Calculated properties

r2SCAN run on Ga3AlN2AsP in Cm (remark: doubtful: it includes the strain energy of another functional's geometry) finished: energy of mixing ΔE_mix (reference states: Ga3AlN2P2 and Ga3AlN2As2, both in space group Cmm2) = 4.456 meV atom⁻¹
PBEsol run on V2CSi (11-20) in R-3m, slab thickness = 4.3 Å finished: average nearest-neighbor distance = 2.058 Å, vertical distance between the film's topmost and bottommost nuclei = 2.922 Å, closest atom–atom distance = 1.938 Å
PET-OMat-S+D3(BJ) (machine-learned potential) run on BiSbSeTe2 in P2/m (remark: without LO-TO splitting) finished: top zone-centre optical mode = 167 cm^-1
PBEsol run on SnGeSb2Te5 in Cm finished: closest atom–atom distance = 2.820 Å
PBEsol run on fluorite-type CoSi2, neutral Co self-interstitial, 24-atom simulation cell finished: largest displacement of a host atom = 0.092 Å
LDA run on GaAlAs2 in Pmn21, (100) surface, 6.1 Å film (remark: doubtful: it includes the strain energy of another functional's geometry) finished: surface energy = 0.90 J m-2
PBEsol run on TaNbO5 (0 1 0) in P21/m, slab thickness = 7.7 Å finished: surface energy = 0.67 J m-2
PET-OMAD-S (machine-learned potential) run on CsI3 (0 1 0) in Pnma, slab thickness = 17.0 Å finished: surface energy = 0.05 J m-2
PBE run on PdSe2 in Pa-3, Au substituting for Pd, 1 in 8 finished: N(E) within ~0.4 eV of E_F = 0.564 states/eV per atom
r2SCAN run on Ge5Si7 in Cm finished: ΔH_f = 0.02 eV per atom
LDA run on Fe2PtNi9 in P4/mmm (remark: doubtful: it includes the strain energy of another functional's geometry) finished: ΔH_f = -0.05 eV per atom
PBE run on Mn2SiGe (0 0 1) in P21, slab thickness = 13.8 Å finished: average nearest-neighbor distance = 2.343 Å, vertical distance between the film's topmost and bottommost nuclei = 13.19 Å, closest atom–atom distance = 2.280 Å
LDA run on Ge3Si13 in Cm, neutral H interstitial, 32-atom supercell, Ge-rich conditions (remark: doubtful: it includes the strain energy of another functional's geometry) finished: energy of formation = 1.12 eV
HSE06@PBE run on cubic ZrOS (0 0 1), slab thickness = 5.7 Å finished: electron affinity = 2.65 eV
PET-OMAD-S (machine-learned potential) run on YNbSi4 in Amm2 finished: ΔH_f = -0.59 eV per atom
HSE06@PBE run on wurtzite SnC in P63mc, (11-20) surface, 7.1 Å film, hydrogen-capped finished: theoretical min. direct gap = 3.475 eV
r2SCAN run on FeCoPd in Imm2, neutral Fe-on-Co antisite, 27-site supercell, all Δμ = 0 relative to the elemental phases (remark: doubtful: it includes the strain energy of another functional's geometry) finished: energy of formation = -0.09 eV
SCAN run on sinoite (Si2N2O), (1 1 0)-oriented surface, slab thickness = 18.9 Å finished: electron affinity = 2.67 eV
PET-OMAD-S (machine-learned potential) run on SnSi3CGe3 in Cm, (010) surface, 3.8 Å film finished: surface energy = 0.98 J m-2
PBE0 run on AgAlTe2 in I-42d finished: theoretical band gap = 2.63 eV; vs measured: band gap = 2.27 eV
PET-OMat-S (machine-learned potential) run on B3BiAsSb (11-20) in P3m1, slab thickness = 3.7 Å finished: surface energy = 0.74 J m-2
PBEsol run on Nb2WMo3 (0 1 0) in Cmm2, slab thickness = 6.8 Å finished: average nearest-neighbor distance = 2.689 Å, vertical distance between the film's topmost and bottommost nuclei = 4.604 Å, closest atom–atom distance = 2.637 Å
LDA run on Ni2PClBr2 in Pmm2 finished: N(E) within ~0.2 eV of E_F = 0.416 states/eV per atom, spin polarization near the Fermi level = -7.70 %, largest local spin magnetic moment μ_spin = 0.728 μ_B
PBE+D3(BJ) run on MoSTe in R3m, ultrathin sheet, layer number N = 1 (remark: doubtful) finished: electron affinity = 3.27 eV
r2SCAN+SOC run on InGa3AsPSb2 in Cm finished: ΔH_f = -0.30 eV per atom
LDA run on Au (1 1 1), slab thickness = 4.7 Å finished: surface energy = 1.11 J m-2; vs measured: Au (Fm-3m): mean surface energy = 1.37 J/m² (in ultra high vacuum or helium)
PBE run on Ca2Si3C in R32, neutral C-site vacancy, 24-site supercell, all Δμ = 0 relative to the elemental phases finished: energy of formation = -0.90 eV
PBE+D3(BJ) run on ZrSSe in P3m1, ultrathin sheet, layer number N = 1 finished: ionization potential = 5.76 eV
PBE run on CdZnSeTe in P3m1, (11-20) surface, 4.4 Å film finished: surface energy = 0.18 J m-2
PBE run on Rb3AuO2 in R-3c, neutral Rb-on-Au antisite, 24-atom simulation cell finished: mean outward relaxation of the nearest neighbours around the defect = 0.178 Å, largest displacement of a host atom = 0.676 Å
HSE06 run on CuCl, film with its surfaces parallel to the (110) planes, thickness ≈ 9 Å finished: theoretical min. direct gap = 2.747 eV
MACE-MPA-0 (machine-learned potential) run on kesterite Ag2ZnSiSe4 finished: ΔH_f = -0.40 eV per atom